- the reaction HCl* → Cl* + H* on Ru(0001): RPBE//rev-vdW-DF2 (remark: no saddle was found on the path; the reactant is unbound in this method, so this means little; the top lies below the separated reactants or products) barrier along the proposed path, relative to the adsorbed reactant -0.08 eV